Simulation summary

diamond-cubic Ge [Fd-3m], (111) surface, 13.3 Å film, hydrogen-capped; r2SCAN (remark: doubtful: it includes the strain energy of another functional's geometry); γ (relative to bulk and molecular H<sub>2</sub>): 0.282 J/m^2
Ge<sub>3</sub>Si [P3m1, #156], (11-20)-oriented surface, H-passivated thin film, t = 6.0 Å; optB88-vdW (remark: doubtful: it includes the strain energy of another functional's geometry); γ (relative to bulk and molecular H<sub>2</sub>): 0.392 J/m^2
SnSi2Ge3 [I-4m2], (100) surface, 8.1 Å film, hydrogen-capped; optB86b-vdW (remark: doubtful: it includes the strain energy of another functional's geometry); γ (relative to bulk and molecular H<sub>2</sub>): 0.442 J/m^2
SiGe [P3m1, #156], (11-20)-oriented surface, H-passivated thin film, t = 4.0 Å; PBE; γ (relative to bulk and molecular H<sub>2</sub>): 0.213 J/m^2
zinc-blende SnGe, (110)-oriented surface, H-passivated thin film, t = 10.8 Å; PBEsol; γ (relative to bulk and molecular H<sub>2</sub>): 0.437 J/m^2
3C-silicon carbide, (110)-oriented surface, H-passivated thin film, t = 10.8 Å; PBEsol; γ (relative to bulk and molecular H<sub>2</sub>): -0.045 J/m^2
SnSiGe<sub>2</sub> [C2/m, #12], (001)-oriented surface, H-passivated thin film, t = 21.3 Å; PBE; γ (relative to bulk and molecular H<sub>2</sub>): 0.513 J/m^2
silicon (Si) [C2/m, #12], (001)-oriented surface, H-passivated thin film, t = 11.1 Å; PBE; γ (relative to bulk and molecular H<sub>2</sub>): -0.031 J/m^2